DFT results

Calculations on neutral scandium on the zirconium site (Sc_Zr) in ScZr2InN in P4/mmm, #123 (30-atom host supercell, chemical potentials taken from the elemental phases) with DFT (r2SCAN) yield a defect formation energy of -0.62 eV.